crystal	symmetry	method	remark	E_f [eV per atom]	measured
barium iridium platinum selenide BaIrPtSe6	P312	LDA	doubtful: it includes the strain energy of another functional's geometry	-0.43	-
Gd4BiSbN4	P4/mmm	MACE-MPA-0 (machine-learned potential)	doubtful: it relaxed to a cell whose proportions differ from the given one's by over 8%	-0.88	-
Ba3SiO5	I4/mcm	PBEsol	-	-2.92	-
Cu2SrGeS4	I-42m	SOGGA11	-	-0.62	-
barium tungsten oxide BaWO4	I41/amd	LAK	-	-2.93	BaWO4 (tetragonal, I41/a): formation enthalpy -1634 kJ/mol
Zn2SnSiW2O12	P-3	PBEsol	-	-1.96	-
magnesium tin selenide MgSn5Se6	C2/m	PBEsol	doubtful: it includes the strain energy of another functional's geometry	-0.60	-
tin zinc sulfide Sn3ZnS4	R-3m	PET-MAD-S 1.6 (machine-learned potential)	-	-0.46	-
CuSn2Zn3O6	P4mm	HSE06+D3(BJ)	doubtful: it includes the strain energy of another functional's geometry	-0.98	-
Fe2Rh5Ni intermetallic	I4/mmm	BEEF-vdW	-	-0.04	-
FeNiTe	P-3m1	rev-vdW-DF2	-	-0.09	-
nickel silicide Ni3Si	Pm-3m	PBEsol	-	-0.53	formation enthalpy -149 kJ/mol (298 K)
FePtCu2	I-4m2	MACE-MPA-0 (machine-learned potential)	-	-0.09	-
C3Si	Pmma	r2SCAN	-	0.39	-
ordered GeS0.5Te1.5	P-3m1	PET-OMAD-S (machine-learned potential)	doubtful: it includes the strain energy of another functional's geometry	-0.01	-
Tl4F3Br	Pmmm	LDA	doubtful: it includes the strain energy of another functional's geometry	-1.37	-